When Re substituting for Sn in stannite Cu2HgSnSe4 (space group I-42m) (1 in 4) is calculated with HSE06, the ΔE_sub is 2.4 eV.

When a Ge-on-Zn substitution in zinc blende ZnS (site fraction 1/16) is calculated with PBEsol, the ΔE_sub is 2.2 eV.